DFT results

Formula & Space group & Theory & Remark & Mixing enthalpy with respect to Pm$\bar{3}$m Cr$_3$IrN and Pm$\bar{3}$m Fe$_3$IrN [meV/atom] \\
\hline
chromium iron iridium nitride Cr$_3$Fe$_3$Ir$_2$N$_2$ & Fmmm, No. 69 & rev-vdW-DF2 & doubtful: it includes the strain energy of another functional's geometry & 33.27 \\